According to transition-state theory on rev-vdW-DF2//r2SCAN+rVV10, the etch step (*Ge)(*GeF)GeF2 + HF(g) → (*Ge)GeF3 + *GeHF (HF breaking the Ge-Ge chain bond; once the site has reacted with 1 F2) on F-terminated Ge(110) (one F per surface Ge atom) (cell area 1.36 nm²) (remark: r2SCAN+rVV10 missed its lab check on barriers) has a log base 10 of the number of barrier crossings per second per open site from the gas at 25 °C and 1 Torr of -9.1, a log base 10 of the number of barrier crossings per second per open site from the gas at 250 °C and 1 Torr of -3.8, a log base 10 of the number of barrier crossings per second per open site from the gas at 600 °C and 1 Torr of -0.9, a log10 of the rate constant in s⁻¹ for passage from the adsorbed state through the TS at 25 °C of -4.9, a log10 of the rate constant in s⁻¹ for passage from the adsorbed state through the TS at 250 °C of 2.7 and a log10 of the rate constant in s⁻¹ for passage from the adsorbed state through the TS at 600 °C of 6.8.
According to transition-state theory on r2SCAN+rVV10, the reaction O-H* + VCl4 → O-VCl3* + HCl (first ligand exchange) on silanol-terminated SiO₂(101) in the α-cristobalite structure, α_OH = 4.9 OH/nm² (single silanols only) (1.63 nm² supercell) (remark: this method missed its lab check on barriers) has a decadic logarithm of the rate per available site in 1/s, from the gas phase over the barrier, at 1 Torr and 100 °C of 0.6, a decadic logarithm of the rate per available site in 1/s, from the gas phase over the barrier, at 1 Torr and 200 °C of 0.4, a decadic logarithm of the rate per available site in 1/s, from the gas phase over the barrier, at 1 Torr and 300 °C of 0.4, a decadic logarithm of the rate per available site in 1/s, from the gas phase over the barrier, at 1 Torr and 400 °C of 0.3, a common logarithm of the rate constant in s⁻¹ for the adsorbed reactant to cross the barrier at 100 °C of 5.3 and a common logarithm of the rate constant in s⁻¹ for the adsorbed reactant to cross the barrier at 200 °C of 6.8.
At the transition-state theory on RPBE//r2SCAN+rVV10 level, the etch step Cl2(g) → Cl (on the site's neighbour Ge) + Cl (on the site's own Si), with the surface's Si-Ge parted (the first reaction of Cl2 near the Si-Si back bond of (*Ge)(*GeH)(*Si)SiH) on H-terminated Si₀.₅Ge₀.₅(100)-(2×1) with one H per dimer atom (at a site with one Si that starts bonded to H at 1.49, Si at 2.36, Ge at 2.40 and Ge at 2.45 Å, 1.22 nm² cell) (remark: r2SCAN+rVV10 missed its lab check on barriers; another bond may react more easily; one random arrangement of the alloy) shows a log base 10 of the number of barrier crossings per second per open site from the gas at 25 °C and 1 Torr of -5.3, a log base 10 of the number of barrier crossings per second per open site from the gas at 250 °C and 1 Torr of -1.7 and a log base 10 of the number of barrier crossings per second per open site from the gas at 600 °C and 1 Torr of 0.3.